Simulation summary

Formula & System & Functional & Remark & Result \\
\hline
polycrystalline NiAl conductor line in the CsCl structure with a 1 nm nonconducting liner & trench twice as deep as wide, 295 K, diffuse walls, grain length a third of the conductor's width & LAK + a Boltzmann-Landauer line model & not checked against measurements; some of the line model's inputs missed their lab checks; the grain boundaries' resistance may not be converged; the grain boundaries' resistance may depend on the cell & normalized line resistance R/L for a 12 nm trench width 1550 Ω/μm \\
a polycrystalline θ-CuAl2 interconnect line with a 2 nm nonconducting liner & trench twice as deep as wide, 295 K, diffuse walls, grains as long as the conductor is wide & PBEsol + a Boltzmann-Landauer line model & not checked against measurements; some of the line model's inputs missed their lab checks; the grain boundaries' resistance may not be converged & normalized line resistance R/L for a 10 nm trench width 2510 Ω/μm; normalized line resistance R/L for a 15 nm trench width 562 Ω/μm; normalized line resistance R/L for a 20 nm trench width 222 Ω/μm; normalized line resistance R/L for a 50 nm trench width 17.6 Ω/μm \\
polycrystalline CsCl-type IrAl interconnect line with no liner & trench aspect ratio (depth:width) of 2, 295 K, walls fully diffuse, grain size = linewidth & PBEsol + a Boltzmann-Landauer line model & not checked against measurements; some of the line model's inputs missed their lab checks; the grain boundaries' resistance may not be converged & normalized line resistance R/L for a 8 nm trench width 9490 Ω/μm; normalized line resistance R/L for a 10 nm trench width 4920 Ω/μm; normalized line resistance R/L for a 15 nm trench width 1500 Ω/μm; normalized line resistance R/L for a 20 nm trench width 646 Ω/μm; normalized line resistance R/L for a 50 nm trench width 46.1 Ω/μm \\
polycrystalline fluorite CoSi2 interconnect line with a 1 nm nonconducting liner & trench twice as deep as wide, 295 K, diffuse walls, no grain boundaries & LAK + a Boltzmann-Landauer line model & not checked against measurements; some of the line model's inputs missed their lab checks & normalized line resistance R/L for a 12 nm trench width 724 Ω/μm \\